1. free-standing (001) slab of polar orthorhombic (Pca21) Hf0.5Zr0.5O2 with 6 cation layers, polar axis c, Hf and Zr in alternate planes, 1×2 cell, with 2 × (OH⁻ added on the positive face and H⁺ added on the negative face), doped with 1 Ta for Hf and 1 N for O per 53 Å² cell, dopants in the outermost cation layer at the polarization's negative face: one-shot HSE06 on r2SCAN+rVV10 orbitals and geometries (remark: not checked against measurements; sensitive to the arrangement of H; the k-mesh can miss a band edge) ionization potential of the positively poled surface 7.59 eV, VBM depth below the vacuum level of the negative polar face 7.66 eV, EA (positive polar face) 2.19 eV, electron affinity (negative polarization face) 2.27 eV, computed band gap (counting any surface states) 5.4 eV
2. free-standing (010) slab of polar orthorhombic (Pca21) ZrO2 with 6 cation layers, polar axis c, 2×1 cell, bare, doped with 1 Al for Zr and 1 interstitial H per 54 Å² cell, dopants in the middle layers: one-shot HSE06 on r2SCAN+rVV10 orbitals and geometries (remark: not checked against measurements; the k-mesh can miss a band edge) surface ionization potential on the side where the vacuum level lies higher 8.86 eV, ionisation energy on the lower-vacuum-level side 8.76 eV, electron affinity Eea of the termination with the higher vacuum energy 3.98 eV, EEA on the low-vacuum-level side of the slab 3.89 eV, computed band gap (counting any surface states) 4.9 eV
3. freestanding AlN thin film with (100) surfaces and 8 cation layers derived from the Fm-3m rocksalt structure, 2×2 cell, with 2 HF taken up on each face per 32 Å² cell: one-shot HSE06 on r2SCAN+rVV10 orbitals and geometries (remark: this method missed its lab check; it may have no barrier to the lower form; sensitive to the arrangement of H; only metastable; the k-mesh can miss a band edge) average bulk-referenced IP of the two surfaces 8.40 eV
4. slab model of the tetragonal Hf0.5Zr0.5O2 (100) surface (P42/nmc, free-standing, 8 cation layers), indexed on a 3.6 × 3.6 × 5.2 Å cell, Hf and Zr in alternate planes, with 3 NH3 taken up on each face per 37 Å² cell: r2SCAN+rVV10 (remark: not checked against measurements; some molecules are loosely bound and turn easily; sensitive to the arrangement of H; the k-mesh can miss a band edge) ionisation potential averaged over the two faces 4.89 eV, electron affinity referenced to the mean vacuum level of the two surfaces 0.84 eV, computed band gap (counting any surface states) 4.0 eV
5. free-standing (010) slab of nonpolar orthorhombic (Pbcn) ZrO2 with 6 cation layers, indexed on a 5.0 × 5.6 × 5.2 Å cell, with 2 H2O taken up on each face per 26 Å² cell: r2SCAN+rVV10 (remark: not checked against measurements; the Pbcn crystal isn't quite a minimum; it may have no barrier to the lower form; sensitive to the arrangement of H; only metastable; the k-mesh can miss a band edge) ionisation potential averaged over the two faces 6.30 eV, electron affinity referenced to the mean vacuum level of the two surfaces 1.40 eV, computed band gap (counting any surface states) 4.9 eV
6. free-standing wurtzite (P6_3mc) ZnO(0001) slab with 7 cation layers, 2×2 cell, with 2 × (OH⁻ added on the positive face and H⁺ added on the negative face), doped with 1 Ga for Zn and 1 N for O per 36 Å² cell, dopants in the outermost cation layer at the polarization's positive face: r2SCAN+rVV10 (remark: not checked against measurements; sensitive to the arrangement of H; the k-mesh can miss a band edge) ionization potential of the positively poled surface 5.13 eV, VBM depth below the vacuum level of the negative polar face 4.48 eV, EA (positive polar face) 4.07 eV, electron affinity (negative polarization face) 3.42 eV, computed band gap (counting any surface states) 1.1 eV
7. vacuum-separated ZrO2 (111) slab containing 6 cation layers and constructed from the monoclinic structure (space group P21/c), bare, doped with 1 La for Zr and 1 interstitial H per 49 Å² cell, dopants in the second cation layer: r2SCAN+rVV10 (remark: not checked against measurements; the k-mesh can miss a band edge) IP (surface near the dopants) 6.66 eV, far-side ionization potential (IP) 6.63 eV, χ (dopant-side surface) 2.91 eV, EA (far face) 2.88 eV, computed band gap (counting any surface states) 3.8 eV
8. slab model of the tetragonal HfO2 (112) surface (P42/nmc, free-standing, 8 cation layers), indexed on a 3.6 × 3.6 × 5.2 Å cell, with 1 × (3 O replaced by 2 N) on each face per 36 Å² cell: r2SCAN+rVV10 (remark: the same calculation in HSE06 missed its lab check; it may have no barrier to the lower form; only metastable; the k-mesh can miss a band edge) average bulk-referenced IP of the two surfaces 6.31 eV
9. slab model of the tetragonal ZrO2 (101) surface (P42/nmc, free-standing, 6 cation layers), indexed on a 3.6 × 3.6 × 5.2 Å cell, 1×2 cell, bare, doped with 1 Si for Zr per 91 Å² cell, dopants in the middle layers: one-shot HSE06 on r2SCAN+rVV10 orbitals and geometries (remark: not checked against measurements; the k-mesh can miss a band edge) ionisation potential averaged over the two faces 7.97 eV, electron affinity referenced to the mean vacuum level of the two surfaces 2.33 eV, computed band gap (counting any surface states) 5.6 eV
10. 6-cation-layer (01-11) free-standing slab of La2O3 in the hexagonal P-3m1 phase, indexed on a 3.9 × 3.9 × 6.1 Å cell, 2×1 cell, with 3 NH3 taken up on each face per 55 Å² cell: one-shot HSE06 on r2SCAN+rVV10 orbitals and geometries (remark: this method missed its lab check; some molecules are loosely bound and turn easily; sensitive to the arrangement of H; the k-mesh can miss a band edge) average bulk-referenced IP of the two surfaces 5.17 eV
11. free-standing α-Al2O3(0001) thin film (corundum, R-3c, 7 cation layers), indexed on a 4.8 × 4.8 × 13.0 Å cell, 2×2 cell, bare, doped with 1 Sc for Al per 78 Å² cell, dopants in the middle layers: r2SCAN+rVV10 (remark: not checked against measurements; the k-mesh can miss a band edge) surface ionization potential on the side where the vacuum level lies higher 6.68 eV, ionisation energy on the lower-vacuum-level side 6.53 eV, electron affinity Eea of the termination with the higher vacuum energy 1.38 eV, EEA on the low-vacuum-level side of the slab 1.23 eV, computed band gap (counting any surface states) 5.3 eV
12. a free-standing (001) film of 6 cation layers cut from monoclinic (P21/c) Hf0.5Zr0.5O2, Hf and Zr in alternate planes, 2×1 cell, bare, doped with 2 La for Hf and 1 O vacancy per 53 Å² cell, dopants in the second cation layer at the face with the lower vacuum level before doping: one-shot HSE06 on r2SCAN+rVV10 orbitals and geometries (remark: not checked against measurements; the doped film is only metastable; the k-mesh can miss a band edge) IP (face with the higher vacuum level prior to doping) 8.69 eV, vacuum level minus VBM at the face whose vacuum level was lower before doping 7.38 eV, EA on the side with the higher vacuum level before dopant incorporation 3.46 eV, χ, face with the lower vacuum level pre-doping 2.15 eV, computed band gap (counting any surface states) 5.2 eV